r2SCAN gives monoclinic NaSrBiSe<sub>3</sub> [C2/m, #12] a bulk modulus B of 40 GPa.